Calculations on monoclinic ordered Hf0.25Zr0.25Ti0.5O2 (Cm) with HSE06 (remark: doubtful: it includes the strain energy of another functional's geometry) yield an energy of mixing ΔE_mix (reference states: ZrTiO4 and HfTiO4, both in space group C2/m) of -0.017 meV atom⁻¹.